Simulation summary

| Crystal | System | Method | Electron affinity [eV] |
|---|---|---|---|
| CoBr2 | sheet, +3% biaxial strain in its plane | DFT (PBEsol) | 5.86 |